| crystal | case | functional | remark | segregation energy from the ninth atomic layer to the sixth atomic layer (negative if favourable) [eV] | segregation energy from the ninth atomic layer to the top atomic layer, with that site's H gone to the gas as ½ H2 (negative if favourable) [eV] |
|---|---|---|---|---|---|
| Si(001)-(2×1):H | neutral Ga atom on Si's site, 2.36 nm² cell | rev-vdW-DF2//r2SCAN+rVV10 | r2SCAN+rVV10 missed its lab check; a state is metallic, and so sensitive to the k-mesh | 0 | -0.22 |